{"formula": "wurtzite aluminum nitride", "sg": "P6_3mc, No. 186", "case": "complex formed by a Hf-on-Al substitution and a Be-on-Al substitution, C1 geometry, q = +1", "xc": "r2SCAN", "average Be–N bond length over 3 bonds to the defect Be [Å]": 1.709, "total spin magnetic moment [Bohr magnetons]": 1}